compound & case & method & remark & e$_{33}$ [C/m2] & e$_{31}$ [C/m2] & e$_{32}$ [C/m2] & e$_{15}$ [C/m2] & e$_{24}$ [C/m2] \\
\hline
Mg- and Nb-codoped o-HfO$_2$ (Pca2₁), Mg at 6.25% and Nb at 12.5% of the cation sublattice & zero stress, single Hf$_{26}$Nb$_4$Mg$_2$O$_{64}$ SQS, single domain, axis 1 ∥ long axis, axis 3 ∥ P (fluorite reference) & HSE06 & not checked against measurements & -1.48 & -2.86 & -1.73 & -0.43 & 0.55 \\
La- and Mo-codoped o-ZrO$_2$ (Pca2₁), La at 12.5% and Mo at 6.25% of the cation sublattice & zero stress, single Zr$_{26}$La$_4$Mo$_2$O$_{64}$ SQS, single domain, axis 1 ∥ long axis, axis 3 ∥ P (fluorite reference) & r2SCAN & not checked against measurements & -2.29 & -3.37 & -2.12 & -0.32 & 0.55 \\
polar orthorhombic (Pca21) ZrO2 with Al on 12.5% of the cation sites and compensating vacancies on 3.12% of the O sites, with the dopants clustered on neighbouring sites & stress-free, Zr28Al4O62 cell, single domain, axis 1 the long one and 3 along the polarization as counted from fluorite & r2SCAN & not checked against measurements & -2.10 & -1.48 & -2.33 & -0.09 & 0.62 \\